the bcc Mo(001) / Si-terminated C11b MoSi2(001) junction, listed from the bottom up, strained by up to 0.8%, close-packed rows parallel; PBEsol + Landauer transport (remark: the same calculation in r2SCAN missed its lab check on sharp joins of pure metals; an idealized interface; may not be converged; sensitive to the cell, as the crystal has few channels); RA 8.93 fΩ m²; average probability that an electron coming from the lower Mo is reflected 93.8 %; mean electron reflection probability, upper MoSi₂ side 46.2 %; Landauer–Büttiker conductance per unit area 0.07842 ×10¹⁵ S/m²
reaction Cu(iPr-amd)* → Cu(CH3CH(CH2)NC(CH3)NCH(CH3)CH3)* + H* on Al-terminated θ-CuAl2(001), iPr-amd: N,N'-diisopropylacetamidinate; RPBE//rev-vdW-DF2; activation energy (Ea) relative to the adsorbed reactant state 1.59 eV; transition-state level on the energy profile, with the gas-phase reactant as zero -1.28 eV
Mo(110), with half a layer of O in threefold hollows (2×1), C atom (bonded to 3 H and N; one of 2 alike) of intact adsorbed HNMe2, coverage 0.89 per nm²; PBEsol ΔSCF on r2SCAN+rVV10 geometries (remark: its lab check passed, but had no case like this); C 1s core-level binding energy relative to EF (calibrated against one experimental peak) 285.65 eV
transfer of one hydrogen atom from adsorbed Mo(NH)Br₃ to the Mo/N-terminated β-Mo₂N(001) surface to leave adsorbed MoNBr₃; optB88-vdW//rev-vdW-DF2 (remark: this method puts whole depositions too far uphill; the program warned about an electronic state); ΔrE for separately adsorbed species -0.11 eV
amorphous InGaZnO4 of low density (5.53 g/cm³), O atom (bonded to 2 Ga and 1 Zn at 1.83 to 2.01 Å), defect-free, quenched sample 1; r2SCAN with semicore states (remark: such values missed their lab check; a learned potential made the glass); ¹⁷O QCC (C_Q) 5.35 MHz
isolated neutral Pd–In atom pair, lowest electronic state found; scalar-relativistic r2SCAN; HOMO level at 0.8 Å separation -4.25 eV; HOMO level at 0.9 Å separation -6.18 eV; HOMO level at 1 Å separation -6.13 eV; HOMO level at 1.1 Å separation -5.79 eV; HOMO level at 1.2 Å separation -5.08 eV; HOMO level at 1.3 Å separation -3.77 eV
isolated slab with 5 metal-atom layers built from bulk P21/c Hf₀.₅Zr₀.₅O₂ in the (1̄11) orientation, Hf and Zr in alternate planes, with 4 × (O added as a peroxide) on each face per 44 Å² cell; r2SCAN+rVV10 (remark: not checked against measurements); cation Bader charge averaged over cation layer 1 (layer 1 at the face with the higher vacuum level) 2.62 e; cation Bader charge averaged over cation layer 2 (layer 1 at the face with the higher vacuum level) 2.66 e; cation Bader charge averaged over cation layer 3 (layer 1 at the face with the higher vacuum level) 2.67 e; cation Bader charge averaged over cation layer 4 (layer 1 at the face with the higher vacuum level) 2.66 e; cation Bader charge averaged over cation layer 5 (layer 1 at the face with the higher vacuum level) 2.62 e
Ti(NMe2)4 adsorbed on hydroxylated anatase TiO2(001), with 4.7 terminal OH per nm², coverage 0.78 per nm², intact; r2SCAN+rVV10 (remark: the real surface's reconstruction is left out; at best metastable, as a reacted form is lower in r2SCAN+rVV10); slab deformation energy 2.25 eV; energy cost of distorting the adsorbate from its free geometry to its adsorbed geometry 2.32 eV; interaction energy of the deformed adsorbate and surface -6.08 eV; adsorption energy contribution from nonlocal vdW correlation -1.10 eV